First-principles data

Crystal	Symmetry	Case	Functional	Remark	Result
barium sulfide (Ba6S5)	C2/m, monoclinic	-	PET-MAD-S 1.6+D3(BJ) (machine-learned potential)	without LO-TO splitting	highest zone-center phonon 208 cm-1
scandium tin selenide (Sc2SnSe)	R-3m, rhombohedral	-	PET-OMat-S (machine-learned potential)	without LO-TO splitting	highest zone-center phonon 262 cm-1
δ-titanium(III) nitride	-	+2% equibiaxial strain in (111), other strain components zero	GFN1-xTB (tight binding)	-	lowest optical phonon at the zone centre (negative if imaginary) 251.5 cm⁻¹
S3 Se1 Te1 Zn5	R3m, rhombohedral	-	DFT-PBEsol	doubtful: the gap is so narrow that the bands may be inverted	electron effective mass 0.11 m_e
lanthanum scandium indium nitride (La2Sc3In2N7)	R3m, rhombohedral	in the Y2Sc3In2N7 lattice	DFT-r2SCAN	-	mean distance to the nearest neighbour 2.298 Å; mean distance from the La site to its 6 nearest neighbours 2.472 Å
barium lutetium fluoride (BaLuF5)	P4/mmm, tetragonal	-	DFT-PBEsol	-	static dielectric constant 13.5
Br1 Cl1 Ge1 H2 O2 Sr1	Cm, monoclinic	-	evGW0@r2SCAN	-	calculated band gap 4.84 eV
rubidium silver chloride (Rb2AgCl7)	I4/mmm, tetragonal	-	TM	-	electron effective mass 0.39 m_e
Fr2MoCuI6	Fm-3m	at 0.5 GPa	BEEF-vdW	not the ground state; without LO-TO splitting	highest zone-center phonon 152 cm-1
zinc metasilicate	Amm2, orthorhombic	-	DFT-HSE06	-	electron effective mass 0.43 m_e
I1 Mg1 Sb1 Se2	C2/m, monoclinic	+0.8% [100] uniaxial strain	DFT-HSE06	-	calculated band gap 1.93 eV
La4GaPS2	P2/m	-	DFT (LDA)	-	density of states within about 0.2 eV of the Fermi level 0.391 states/eV per atom